Computed values

TlLuCo2O6 (space group Pmc21); DFT-r2SCAN; volumetric mass density: 9.66 g/cm³; cohesive energy: 5.08 eV/atom
CsV(SO4)2 (space group P-3); r2SCAN+U; V/N: 15.3 Å³/atom
WIr3 (space group Pm-3m); DFT-PBE; volumetric mass density: 21.38 g/cm³; formation energy ΔE_cp relative to the most competing phases: 74 meV/atom; cohesive energy: 7.88 eV/atom; N(E_F): 0.70 per eV per atom
ThI2Cl2 (space group C2/m); DFT-HSE06; calculated band gap: 3.70 eV
KMn2Se2 (space group Fmmm); DFT-r2SCAN; volumetric mass density: 4.38 g/cm³; cohesive energy: 3.41 eV/atom; N(E_F): 0.18 per eV per atom
LiFe4AlO8 (space group R3m); DFT-r2SCAN; magnetization M: 0.71 μ_B/atom; vs observed: Li(Fe0.8Al0.2)5O8 (alloy): saturation moment per atom = 0.0886 μB (absolute saturation, 0 K)
BaGd2Te4 (space group Pnma); r2SCAN+rVV10; ΔH_f: -1.82 eV/atom
CrO (space group Pm-3m); r2SCAN+U; ΔH_f: -1.61 eV/atom